| Crystal | System | Theory | Remark | ¹⁷O quadrupolar coupling constant C_Q [MHz] |
|---|---|---|---|---|
| low-density amorphous InGaZnO4 (5.24 g/cm³) | O atom (bonded to 1 In and 2 Zn; 3.63 Å from the defect) at an O vacancy (charge 0; the missing O was bonded to 2 Ga and 1 Zn; nearest metals Ga at 1.7 Å, Ga at 1.8 Å, Zn at 1.9 Å, Zn at 2.9 Å and Zn at 3.6 Å) | HSE06 on r²SCAN geometries | such values missed their lab check; a learned potential made the glass | 4.26 |